DFT results

Calculations on the loss of one H atom from adsorbed AlH2 to the Mo(110) surface, leaving AlH* and H* with rev-vdW-DF2 (remark: this method puts whole depositions too far uphill) yield an energy change of the surface reaction, each species adsorbed on its own of -0.22 eV.
With RPBE//rev-vdW-DF2, we obtain for the reaction SiH2N(C(CH3)(NCH(CH3)2))(CH(CH3)2)* → iPr-amd* + SiH2* on Ni/Si-terminated NiSi(010) (axes b < a < c) (iPr-amd: N,N'-diisopropylacetamidinate) (remark: not checked against measurements) an energy change of the surface reaction, each species adsorbed on its own of -0.55 eV.
With RPBE//rev-vdW-DF2, we obtain for the loss of one H atom from adsorbed CH2CHCH2 to the Ir(211) surface, leaving CH2CHCH* and H* (remark: not checked against measurements) an energy change of the surface reaction, each species adsorbed on its own of 0.06 eV.
With ωB97M-V//r²SCAN+rVV10, we obtain for the reaction N-H* + Ru(cymene)(chd) → N-Ru(cymene)(chd·H)* (Ru(cymene)(chd) = (1,3-cyclohexadiene)(p-cymene)ruthenium) on non-crystalline Si3N4 with 4.3 surface NH2 and 4.3 surface NH per square nanometer (1.16 nm² supercell) (remark: not checked against measurements; its edge-sharing tetrahedra may be unusually reactive; one patch of a glass that a learned potential made; the slab has a lower form) a final-state energy with products adsorbed, relative to reactants at infinite separation of -0.03 eV.